La3Rh4Ge4 (Immm), biaxially strained by -1.5% in the (001) plane by DFT (PBEsol) => average volume per atom 20 A^3/atom
TiIrGe (P-6m2) by LDA (VWN) (remark: doubtful: it includes the strain energy of another functional's geometry) => ΔE (vs. Pnma phase) 3.37 meV per atom
Ba2CoCuN (P4/mmm) by DFT (r2SCAN) => E_f -0.2 eV/atom
HfIr5Cd4 (P4/mmm) by PET-OMat-S (machine-learned potential) => lowest q = 0 optical phonon frequency ν_opt (minus sign if imaginary) 48.37 cm-1
In7GaTe3Se5 (P3m1), biaxially strained by -1.5% in the (0001) plane by rev-vdW-DF2 => average volume per atom 31 A^3/atom
MgSr (Pm-3m) by DFT (PBEsol) (remark: doubtful) => Hill-averaged Poisson ratio 0.240
AgGaO2 (Pna21), +5.4% shear strain between [001] and [010] by vdW-DF => theoretical minimum direct band gap 0.536 eV [measured: unstrained AgGaO2 (β, cristobalite structure, Pna21): band gap = 2.18 eV]
TiRu3 (I4/mmm) by DFT (r2SCAN) => compression modulus 266 GPa
ordered Mg0.4Hg0.6Se (I-4m2) by DFT (r2SCAN) => strong-absorption edge at α = 10 × 10⁴ cm⁻¹ 2.108 eV, R at 589 nm 26.48 %, 589 nm refractive index 3.040, k at 589 nm 0.465, 193 nm refractive index 2.159, k at 193 nm 1.767
Ca2Pt2Al (Immm), ε_[001] = +0.75%, uniaxial by DFT (r2SCAN) => DOS near E_F (about ±0.2 eV) 0.380 states/eV per atom, E_strain 0.336 meV per atom, uniaxial stress (+ tensile, − compressive) 0.669 GPa
CaLaGdCu6 (P63/mmc) by DFT (r2SCAN) => net spin moment 0.8 Bohr magnetons per atom
half-Heusler TiCoAs (F-43m) by DFT (PBEsol) => compression modulus 181 GPa
B19 VPt (Pmma), +3.6% uniaxial strain along [100] by DFT (PBEsol) (remark: doubtful: the average over energy may be far from the value at the Fermi level itself, and can even change the other way) => DOS near E_F (about ±0.2 eV) 1.017 states/eV per atom
cubic ZrCuF6 by DFT (r2SCAN) (remark: doubtful) => average nearest-neighbor distance 2.001 Å
4H-GeC, ε_[0001] = -4.5%, uniaxial by DFT (LDA) => conduction-band effective mass 0.34 m_0
Cu2HgSiS4 (I-42m), at a pressure of 2 GPa by OFR2 => conduction-band effective mass 0.15 m_0
CsKRhF6 (P3m1), [0001], [1-100] shear strain component = +4.5% by DFT (PBEsol) => net spin moment 0.1 Bohr magnetons per atom
Hf2SSe3 (Pm) by r2SCAN+rVV10 => length of lattice vector a 6.154 Å, unit cell dimension b 3.717 Å, lattice parameter c 6.435 Å, D_calc 7.061 g/cc, average nearest-neighbor distance 2.601 Å, cell angle beta (conventional cell) 90.13 degrees
ScTa4Fe5 (P4/mmm) by PBEsol+DMFT => largest lasting magnetic moment of any d shell in the paramagnetic regime 0.882 Bohr magnetons, largest instantaneous d-shell magnetic moment 1.849 Bohr magnetons, mass enhancement factor 1.910
Sr2ScAuO6 (Fm-3m), at a pressure of 3 GPa by hybrid DFT (HSE06) => theoretical VBM–CBM gap 3.4 eV
Zr3GeN (Cmcm) by DFT (LDA) (remark: doubtful: it includes the strain energy of another functional's geometry) => E_f -1.4 eV/atom
Mn5Fe (Amm2) by DFT (PBEsol) => E_f 0.0 eV/atom
C8H6S2 (P21/c), ε_[001] = +1.5%, uniaxial by SCAN => harmonic average of the effective mass of holes over crystal directions 4.729 m_0
MnCuZn6 (Fm-3m) by DFT (r2SCAN) (remark: not the ground state) => DOS near E_F (about ±0.2 eV) 0.381 states/eV per atom, spin polarization near the Fermi level -38.09 %, highest spin moment of any atom 3.369 Bohr magnetons
BiSbTe2O7 (C2/m) by DFT (PBEsol) (remark: doubtful) => harmonic average of the effective mass of holes over crystal directions 1.783 m_0
Sc4N2Se3 (C2/m) by SevenNet-0 (machine-learned potential) => E_f -1.8 eV/atom
LaPdInGa2 (Imm2), biaxially strained by +1.5% in the (100) plane by SevenNet-l3i5 (machine-learned potential) => average volume per atom 22 A^3/atom
AuBi3O6 (P2/m) by DFT (PBEsol) => average volume per atom 15 A^3/atom
PbMgSe2 (Pmmn), [010], [100] shear strain component = +1.5% by HSE12s => theoretical VBM–CBM gap 1.5 eV
La8Sb3As2S3 (C2/m), [001] axis strained by +1%, remaining dimensions unchanged by HSEsol+SOC => DOS near E_F (about ±0.4 eV) 0.308 states/eV per atom
α-NbO2 (I41/a) by vdW-DF3-opt2 (remark: without LO-TO splitting) => highest phonon wavenumber at q = 0 (without LO–TO splitting) 743 cm-1
CrPS3 (C2/m) by hybrid DFT (HSE06) => highest spin moment of any atom 3.254 Bohr magnetons